First-principles data

Calculations on ZrNi4Si2 in P42/mnm with DFT (r2SCAN) yield a mean atoms-in-molecules (AIM) basin volume for Zr of 13.3 Å³, a mean atoms-in-molecules (AIM) basin volume for Ni of 12.0 Å³ and a mean atoms-in-molecules (AIM) basin volume for Si of 13.1 Å³.

Calculations on K3Pu2O5F2 in P-1 with r²SCAN+U yield a mean atoms-in-molecules (AIM) basin volume for K of 19.5 Å³, a mean atoms-in-molecules (AIM) basin volume for Pu of 15.5 Å³, a mean atoms-in-molecules (AIM) basin volume for O of 15.6 Å³ and a mean atoms-in-molecules (AIM) basin volume for F of 18.2 Å³.

Calculations on Ru5 Si3 in P6_3/mcm with DFT (r2SCAN) yield a mean atoms-in-molecules (AIM) basin volume for Ru of 15.4 Å³ and a mean atoms-in-molecules (AIM) basin volume for Si of 9.5 Å³.

Calculations on Sc2 Se4 Sn1 in Cmcm with DFT (r2SCAN) yield a mean atoms-in-molecules (AIM) basin volume for Sc of 10.9 Å³, a mean atoms-in-molecules (AIM) basin volume for Sn of 23.4 Å³ and a mean atoms-in-molecules (AIM) basin volume for Se of 31.5 Å³.

With DFT (r2SCAN), we obtain for CmAsO4 in I41/a a Bader basin volume averaged over Cm sites of 16.4 Å³, a mean atoms-in-molecules (AIM) basin volume for As of 7.0 Å³ and a mean atoms-in-molecules (AIM) basin volume for O of 13.0 Å³.

With r²SCAN+U, we obtain for K2 O6 Pa1 Pu1 in P4/mmm a mean atoms-in-molecules (AIM) basin volume for K of 18.5 Å³, a mean atoms-in-molecules (AIM) basin volume for Pa of 15.5 Å³, a mean atoms-in-molecules (AIM) basin volume for Pu of 14.7 Å³ and a mean atoms-in-molecules (AIM) basin volume for O of 15.5 Å³.

With r²SCAN+rVV10, we obtain for Bi2 O21 S6 in P-1 a mean atoms-in-molecules (AIM) basin volume for Bi of 16.0 Å³, a mean atoms-in-molecules (AIM) basin volume for S of 3.7 Å³ and a mean atoms-in-molecules (AIM) basin volume for O of 15.2 Å³.

Calculations on Rb2 S5 Sn1 Te1 in Cmc2_1 with r²SCAN+rVV10 yield a mean atoms-in-molecules (AIM) basin volume for Rb of 27.1 Å³, a mean atoms-in-molecules (AIM) basin volume for Sn of 18.9 Å³, a mean atoms-in-molecules (AIM) basin volume for Te of 21.3 Å³ and a mean atoms-in-molecules (AIM) basin volume for S of 33.6 Å³.

Calculations on Cl6 Li1 Rb2 Ti1 in C2/m with r²SCAN+U+rVV10 yield a mean atoms-in-molecules (AIM) basin volume for Rb of 27.8 Å³, a mean atoms-in-molecules (AIM) basin volume for Li of 3.4 Å³, a mean atoms-in-molecules (AIM) basin volume for Ti of 9.3 Å³ and a mean atoms-in-molecules (AIM) basin volume for Cl of 30.4 Å³.

Calculations on Ga1 In2 in I4/mcm with DFT (r2SCAN) yield a mean atoms-in-molecules (AIM) basin volume for In of 25.5 Å³ and a mean atoms-in-molecules (AIM) basin volume for Ga of 20.4 Å³.

Calculations on Al7 Ga4 Mg3 in C2/m with DFT (r2SCAN) yield a mean atoms-in-molecules (AIM) basin volume for Mg of 7.3 Å³, a mean atoms-in-molecules (AIM) basin volume for Ga of 31.4 Å³ and a mean atoms-in-molecules (AIM) basin volume for Al of 15.3 Å³.

Calculations on K3In4Br8 in C2/m with r²SCAN+rVV10 yield a mean atoms-in-molecules (AIM) basin volume for K of 22.0 Å³, a mean atoms-in-molecules (AIM) basin volume for In of 29.3 Å³ and a mean atoms-in-molecules (AIM) basin volume for Br of 41.9 Å³.